When gaseous AlCl3(OH2) (name: aquatrichloroaluminium) is calculated with ωB97X-D3(BJ), the widest Cl–Al–O angle is 105 degrees.